{"compound": "cubic LiMnGe", "space_group": "No. 216", "method": "DFT-r2SCAN", "ρ [g/cc]": 4.15, "energy of cohesion [eV atom⁻¹]": 3.08, "density of states at the Fermi level [per eV per atom]": 0.224}
{"compound": "tetragonal Nb₃C", "space_group": "No. 139", "method": "DFT-r2SCAN", "ρ [g/cc]": 7.88, "energy relative to competing phases [meV atom⁻¹]": 193, "energy of cohesion [eV atom⁻¹]": 6.98, "density of states at the Fermi level [per eV per atom]": 0.75}
{"compound": "trigonal Cd₃SnP₂S₂", "space_group": "No. 156", "method": "r2SCAN+rVV10", "ρ [g/cc]": 4.65, "energy relative to competing phases [meV atom⁻¹]": 202, "energy of cohesion [eV atom⁻¹]": 2.86, "density of states at the Fermi level [per eV per atom]": 0.36}
{"compound": "La2NbAg", "space_group": "Pmma", "method": "DFT-r2SCAN", "ρ [g/cc]": 7.13, "energy relative to competing phases [meV atom⁻¹]": 258, "energy of cohesion [eV atom⁻¹]": 4.17, "density of states at the Fermi level [per eV per atom]": 0.99}
{"compound": "monoclinic Fe₂W₂O₉", "space_group": "No. 11", "method": "DFT-r2SCAN", "ρ [g/cc]": 5.72, "energy relative to competing phases [meV atom⁻¹]": 123, "energy of cohesion [eV atom⁻¹]": 5.86}
{"compound": "monoclinic Ca₆La₄Y₂O₁₅", "space_group": "No. 12", "method": "DFT-r2SCAN", "ρ [g/cc]": 4.92, "energy of cohesion [eV atom⁻¹]": 6.38}
{"compound": "SrCrTiO6", "space_group": "P-1", "method": "DFT-r2SCAN", "ρ [g/cc]": 3.83, "energy relative to competing phases [meV atom⁻¹]": 99, "energy of cohesion [eV atom⁻¹]": 5.71}
{"compound": "tetragonal VO₂", "space_group": "No. 119", "experiment": "VO2 (P21/c): density 4.65 g/cm³; VO2 (monoclinic, P21/c): cohesive energy 5.9241 eV per atom (0 K)", "method": "DFT-r2SCAN", "ρ [g/cc]": 4.01, "energy relative to competing phases [meV atom⁻¹]": 197, "energy of cohesion [eV atom⁻¹]": 5.89, "density of states at the Fermi level [per eV per atom]": 0.39}
{"compound": "triclinic Cu₂SnTaTe₅", "space_group": "No. 2", "method": "r2SCAN+rVV10", "ρ [g/cc]": 6.87, "energy relative to competing phases [meV atom⁻¹]": 72, "energy of cohesion [eV atom⁻¹]": 3.84, "density of states at the Fermi level [per eV per atom]": 0.17}
{"compound": "orthorhombic BaMo₂O₇", "space_group": "No. 57", "method": "DFT-r2SCAN", "ρ [g/cc]": 4.06, "energy relative to competing phases [meV atom⁻¹]": 52, "energy of cohesion [eV atom⁻¹]": 5.75}
{"compound": "monoclinic Cu₃AlO₆", "space_group": "No. 12", "method": "DFT-r2SCAN", "ρ [g/cc]": 5.37, "energy relative to competing phases [meV atom⁻¹]": 59, "energy of cohesion [eV atom⁻¹]": 4.47, "density of states at the Fermi level [per eV per atom]": 0.09}
{"compound": "rhombohedral Fe₈Al", "space_group": "No. 148", "method": "DFT-r2SCAN", "ρ [g/cc]": 7.36, "energy relative to competing phases [meV atom⁻¹]": 1, "energy of cohesion [eV atom⁻¹]": 4.64, "density of states at the Fermi level [per eV per atom]": 0.50}
{"compound": "monoclinic PrZn₃WN₅", "space_group": "No. 4", "method": "DFT-r2SCAN", "ρ [g/cc]": 7.24, "energy relative to competing phases [meV atom⁻¹]": 52}
{"compound": "trigonal BiPO₄", "experiment": "density 5.534 g/cm³ (ximengite, X-ray)", "method": "DFT-r2SCAN", "ρ [g/cc]": 5.51, "energy relative to competing phases [meV atom⁻¹]": 10, "energy of cohesion [eV atom⁻¹]": 4.92}
{"compound": "L21 Ti₂FeGa", "method": "DFT-r2SCAN", "ρ [g/cc]": 6.20, "energy relative to competing phases [meV atom⁻¹]": 52, "energy of cohesion [eV atom⁻¹]": 4.57, "density of states at the Fermi level [per eV per atom]": 0.57}
{"compound": "hexagonal CuTi₄N₃", "space_group": "No. 194", "method": "DFT-r2SCAN", "ρ [g/cc]": 5.63, "energy relative to competing phases [meV atom⁻¹]": 78, "energy of cohesion [eV atom⁻¹]": 6.10, "density of states at the Fermi level [per eV per atom]": 0.40}